Simulation summary

r²SCAN+rVV10 predicts that amorphous Ge0.44Te0.12Se0.44 (remark: a learned potential made the glass; its conductivities tend to be high) has an amorphous limit of thermal conductivity (Cahill–Pohl) at 300 K of 0.32 W/m-K, a glass-limit thermal conductivity from Cahill's formula for T ≫ ΘD of 0.32 W/m-K, a compressional wave velocity of 2.58 km s⁻¹ and a shear wave velocity of 1.41 km s⁻¹.
r²SCAN+rVV10 gives amorphous Si0.35Sr0.24Ti0.22Al0.19O1.665 (remark: a learned potential made the glass) an amorphous limit of thermal conductivity (Cahill–Pohl) at 300 K of 0.95 W/m-K, a glass-limit thermal conductivity from Cahill's formula for T ≫ ΘD of 1.1 W/m-K, a compressional wave velocity of 5.34 km s⁻¹ and a shear wave velocity of 2.88 km s⁻¹.
r²SCAN+rVV10 gives amorphous Si0.87C0.06O0.07 (density 2.470 g/cm³) (remark: a learned potential made the glass) an amorphous limit of thermal conductivity (Cahill–Pohl) at 300 K of 1.1 W/m-K, a glass-limit thermal conductivity from Cahill's formula for T ≫ ΘD of 1.4 W/m-K, a compressional wave velocity of 7.86 km s⁻¹ and a shear wave velocity of 4.50 km s⁻¹.
r²SCAN+rVV10 gives amorphous Si–C–N (26 at.% Si, 61 at.% C and 13 at.% N, density 2.732 g/cm³) (remark: a learned potential made the glass) an amorphous limit of thermal conductivity (Cahill–Pohl) at 300 K of 1.7 W/m-K, a glass-limit thermal conductivity from Cahill's formula for T ≫ ΘD of 2.8 W/m-K, a compressional wave velocity of 10.9 km s⁻¹ and a shear wave velocity of 6.30 km s⁻¹.
r²SCAN+rVV10 gives amorphous Sr0.4Al0.3Si0.3O1.45 (remark: a learned potential made the glass) an amorphous limit of thermal conductivity (Cahill–Pohl) at 300 K of 0.90 W/m-K, a glass-limit thermal conductivity from Cahill's formula for T ≫ ΘD of 1.0 W/m-K, a compressional wave velocity of 5.25 km s⁻¹ and a shear wave velocity of 2.76 km s⁻¹.
r²SCAN+rVV10 predicts that amorphous HfZrOxNy (Hf:Zr = 54:46, O:N = 67:33) (remark: a learned potential made the glass) has an amorphous limit of thermal conductivity (Cahill–Pohl) at 300 K of 0.97 W/m-K, a glass-limit thermal conductivity from Cahill's formula for T ≫ ΘD of 1.1 W/m-K, a compressional wave velocity of 5.32 km s⁻¹ and a shear wave velocity of 2.75 km s⁻¹.
r²SCAN+rVV10 predicts that amorphous Ge0.23Sb0.11Se0.42S0.24 (remark: a learned potential made the glass; its conductivities tend to be high) has an amorphous limit of thermal conductivity (Cahill–Pohl) at 300 K of 0.28 W/m-K, a glass-limit thermal conductivity from Cahill's formula for T ≫ ΘD of 0.29 W/m-K, a compressional wave velocity of 2.34 km s⁻¹ and a shear wave velocity of 1.31 km s⁻¹.
r²SCAN+rVV10 predicts that amorphous Zr0.5Ti0.39La0.11O1.945 (remark: a learned potential made the glass) has an amorphous limit of thermal conductivity (Cahill–Pohl) at 300 K of 1.1 W/m-K, a glass-limit thermal conductivity from Cahill's formula for T ≫ ΘD of 1.2 W/m-K, a compressional wave velocity of 5.90 km s⁻¹ and a shear wave velocity of 3.08 km s⁻¹.